Calculated properties

| formula | symmetry | system | measured | theory | remark | electron affinity [eV] |
|---|---|---|---|---|---|---|
| rutile TiO₂ | P4₂/mnm | (100) slab, slab thickness = 9.2 Å | TiO2 (rutile, P42/mnm): electron affinity 3.9 eV (approximate) | GGA-PBEsol | - | 5.26 |
| CdMgS₂ | P3m1 | (11-20) slab, slab thickness = 6.1 Å | - | r2SCAN+rVV10 | - | 3.41 |
| SnCdCl₆ | - | neutral Cl-on-Sn antisite (Cl(Sn)) in a sheet, supercell size: 32 atoms | - | HSE | - | 7.39 |
| TiZrO₄ | - | (100)-oriented film, around 10 angstroms thick, outermost oxygen swapped out for sulfur | - | GGA-PBEsol | - | 4.83 |
| Hf₄P₂Se₃SCl₂ | - | two-dimensional crystal | - | HSE | doubtful | 4.87 |
| ScGaN₂ | R3m | (11-20) slab, slab thickness = 6.6 Å | - | DFT-LDA | - | 2.64 |
| 4H-SiC | - | (10-10) slab, 10.7-Å-thick slab passivated with hydrogen | - | BLYP | - | 1.99 |
| anhydrite (CaSO₄) | Cmcm | (100) slab, slab thickness = 3.5 Å | - | LAK | - | 1.75 |
| zinc blende CdSe | - | (110) slab, slab thickness = 11.0 Å | CdSe (hexagonal, P63mc): electron affinity 4.95 eV | HSE06@PBE | - | 4.26 |
| 1T-SnSe2 | P-3m1 | sheet, 4 layers | SnSe2 (P-3m1): electron affinity 5.18 eV (n-type) | DFT-LDA | - | 5.54 |
| SnGeO4 | I41/a | (001) surface, 10.9 Å film | - | GGA-PBE | - | 6.74 |
| rock salt ZnO | Fm-3m | (001) slab, slab thickness = 14.9 Å | ZnO (wurtzite, P63mc): electron affinity 4.57 eV (298 K) | PW91 | - | 4.28 |
| ZrCs₂I₆ | Fm-3m | (111) slab, slab thickness = 13.3 Å | - | WC | - | 3.77 |
| wurtzite AlN | P63mc | (11-20) surface, 6.3 Å film | AlN (wurtzite, P63mc): electron affinity 1.9 eV (298 K) | DFT-LDA | - | 3.39 |
| LiScTe2 | R3m | (11-20) surface, 4.6 Å film | - | GGA-PBE | - | 3.88 |
| wurtzite AlSb | P6₃mc | (11-20) slab, slab thickness = 6.5 Å | AlSb (zincblende, F-43m): electron affinity 3.65 eV | HSE06@PBE | - | 4.31 |